DFT results

| Compound | System | Theory | Remark | Activation barrier from the adsorbed state [eV] | Transition-state energy relative to the separated reactants [eV] | Activation energy of the reverse reaction [eV] |
|---|---|---|---|---|---|---|
| clean Ga-adatom GaN(0001)-(2×2) surface | reaction NH3(g) → NH2* + H* (dissociative adsorption; NH2 goes to the Ga rest atom and H to the Ga adatom) at an adatom and the nearest rest atom (bare Ga and bare Ga), 1.05 nm² cell | rev-vdW-DF2//r2SCAN+rVV10 | r2SCAN+rVV10 missed its lab check on barriers | 1.16 | -0.44 | 0.69 |